Computed values

At the HSE06 level, a fluorine self-interstitial in triclinic CaSn2F6 (P-1) shows a transition level ε(+1/-1) measured from the VBM of 2.02 eV and a transition level ε(+1/-1) measured down from the CBM of 2.28 eV. At the r²SCAN with HSE06 band edges level, substitutional chlorine on the oxygen site in high-temperature barium metagermanate (4a (0.24, 0.62, 0.68)) shows a transition level ε(+1/-1) measured from the VBM of 3.51 eV and a transition level ε(+1/-1) measured down from the CBM of 1.97 eV. According to r²SCAN+rVV10 with HSE06 band edges, substitutional europium on the magnesium site in orthorhombic MgSnAsP (I212121) has a transition level ε(+1/0) measured from the VBM of 0.52 eV and a transition level ε(+1/0) measured down from the CBM of 1.19 eV. At the DD-RSH-CAM level, interstitial H in KAgO (I4/mmm) shows a transition level ε(+1/0) measured from the VBM of 3.37 eV, a transition level ε(+1/0) measured down from the CBM of 0.89 eV, a transition level ε(0/-1) measured from the VBM of 3.59 eV and a transition level ε(0/-1) measured down from the CBM of 0.66 eV. At the r²SCAN with HSE06 band edges level, an oxygen-on-fluorine antisite in orthorhombic yttrium oxide fluoride (YOF) (Pnma) shows a transition level ε(0/-1) measured from the VBM of 1.31 eV and a transition level ε(0/-1) measured down from the CBM of 5.35 eV. According to HSE06, V vacancy in Bi4V2O11 (P-1) has a transition level ε(+1/0) measured from the VBM of 0.52 eV, a transition level ε(+1/0) measured down from the CBM of 2.78 eV, a transition level ε(0/-1) measured from the VBM of 1.34 eV, a transition level ε(0/-1) measured down from the CBM of 1.96 eV, a transition level ε(-1/-2) measured from the VBM of 1.75 eV and a transition level ε(-1/-2) measured down from the CBM of 1.55 eV. According to PBE0, substitutional tin on the indium site adjacent to substitutional nitrogen on the oxygen site in monoclinic indium gallium zinc oxide (InGaZnO4) (P2/m) (alloy in an ordered configuration) has a transition level ε(+1/0) measured from the VBM of 1.32 eV. According to r²SCAN+rVV10 with HSE06 band edges, a sulfur-on-germanium antisite in beta-germanium(IV) sulfide (crystallographic site 4e, x/a = 0.34, y/b = 0.5, z/c = 0.7) (remark: further charges may be stable) has a transition level ε(+1/0) measured from the VBM of 1.10 eV, a transition level ε(+1/0) measured down from the CBM of 2.36 eV, a transition level ε(0/-2) measured from the VBM of 2.34 eV and a transition level ε(0/-2) measured down from the CBM of 1.13 eV. At the HSE06 level, substitutional strontium on the silver site in monoclinic ordered AgAlTe1.5Se0.5 (C2) (remark: further charges may be stable) shows a transition level ε(+1/-1) measured from the VBM of 1.96 eV and a transition level ε(+1/-1) measured down from the CBM of 0.11 eV. At the r2SCAN level, Cl on O's site next to Mg on Al's site in α-Al2O3 (R-3c) (remark: Cl_O–Mg_Al(-2) has rearranged away from the named sites; the host may rearrange around Cl_O–Mg_Al(-2); at or just beyond a band edge in HSE06) shows a transition level ε(0/-2) measured from the VBM of 7.51 eV. At the HSE06 level, substitutional vanadium on the silicon site in orthorhombic BaSi2O2N2 (Pbcn) shows a transition level ε(+1/0) measured from the VBM of 2.04 eV, a transition level ε(+1/0) measured down from the CBM of 2.40 eV, a transition level ε(0/-1) measured from the VBM of 3.26 eV and a transition level ε(0/-1) measured down from the CBM of 1.18 eV. At the r2SCAN level, Mg on Hf's site next to Ta on Hf's site in monoclinic HfO2 (P21/c) shows a transition level ε(-1/-2) measured from the VBM of 4.31 eV and a transition level ε(-2/-3) measured from the VBM of 4.77 eV. According to r²SCAN with HSE06 band edges, substitutional aluminum on the hafnium site in monoclinic ordered CaHf0.5Zr0.5O3 (P21/c) (remark: further charges may be stable) has a transition level ε(0/-1) measured from the VBM of 1.19 eV and a transition level ε(0/-1) measured down from the CBM of 4.67 eV. According to HSE06, substitutional chlorine on the sulfur site in monoclinic MgPSeS2 (C2/m) has a transition level ε(+1/0) measured from the VBM of 1.57 eV, a transition level ε(+1/0) measured down from the CBM of 1.88 eV, a transition level ε(0/-1) measured from the VBM of 1.71 eV and a transition level ε(0/-1) measured down from the CBM of 1.74 eV. According to DD-RSH-CAM, a sulfur-site vacancy in tetragonal CuZn2AlS4 (I-42m) has a transition level ε(+2/0) measured from the VBM of 1.44 eV, a transition level ε(+2/0) measured down from the CBM of 2.50 eV, a transition level ε(0/-1) measured from the VBM of 3.10 eV, a transition level ε(0/-1) measured down from the CBM of 0.84 eV, a transition level ε(-1/-2) measured from the VBM of 3.68 eV and a transition level ε(-1/-2) measured down from the CBM of 0.25 eV. According to r²SCAN with HSE06 band edges, a cadmium-site vacancy in tetragonal AgCuCdSiS4 (I-4) (remark: further charges may be stable) has a transition level ε(0/-1) measured from the VBM of 0.10 eV, a transition level ε(0/-1) measured down from the CBM of 2.02 eV, a transition level ε(-1/-2) measured from the VBM of 0.51 eV and a transition level ε(-1/-2) measured down from the CBM of 1.61 eV. According to HSE06, substitutional vanadium on the lanthanum site in rhombohedral La2GeI2 (R-3m) has a transition level ε(+1/0) measured from the VBM of 0.21 eV, a transition level ε(+1/0) measured down from the CBM of 0.49 eV, a transition level ε(0/-1) measured from the VBM of 0.30 eV and a transition level ε(0/-1) measured down from the CBM of 0.40 eV. At the HSE06 level, interstitial Sr in SrB2S4 (P21/c) (remark: further charges may be stable) shows a transition level ε(+2/+1) measured from the VBM of 2.53 eV, a transition level ε(+2/+1) measured down from the CBM of 1.29 eV, a transition level ε(+1/0) measured from the VBM of 3.32 eV and a transition level ε(+1/0) measured down from the CBM of 0.51 eV. At the r²SCAN with HSE06 band edges level, interstitial Sn in SnTa2O6 (C2/c) (remark: further charges may be stable) shows a transition level ε(+4/+3) measured from the VBM of 1.42 eV, a transition level ε(+4/+3) measured down from the CBM of 1.61 eV, a transition level ε(+3/+2) measured from the VBM of 1.45 eV and a transition level ε(+3/+2) measured down from the CBM of 1.59 eV. At the DD-RSH-CAM level, a silver self-interstitial in monoclinic AgSnO(PO4) (C2/c) (remark: further charges may be stable) shows a transition level ε(+1/0) measured from the VBM of 4.92 eV and a transition level ε(+1/0) measured down from the CBM of 0.18 eV. According to HSE06, substitutional magnesium on the aluminum site in zinc-blende aluminium antimonide has a transition level ε(0/-1) measured from the VBM of 0.06 eV and a transition level ε(0/-1) measured down from the CBM of 1.71 eV. At the r²SCAN with HSE06 band edges level, a zinc-site vacancy in tetragonal Ba3ZnON2 (P4/mmm) shows a transition level ε(+4/+3) measured from the VBM of 0.13 eV, a transition level ε(+4/+3) measured down from the CBM of 1.16 eV, a transition level ε(+3/+2) measured from the VBM of 0.47 eV and a transition level ε(+3/+2) measured down from the CBM of 0.82 eV. At the r²SCAN with HSE06 band edges level, a calcium self-interstitial in orthorhombic Ca2HfO4 (Pbam) (remark: further charges may be stable) shows a transition level ε(+2/+1) measured from the VBM of 4.47 eV and a transition level ε(+2/+1) measured down from the CBM of 1.00 eV. According to HSE06, In on Cd's site in AgCd2AlO4 (I-42m) has a transition level ε(+1/0) measured from the VBM of 1.34 eV and a transition level ε(+1/0) measured down from the CBM of 0.02 eV.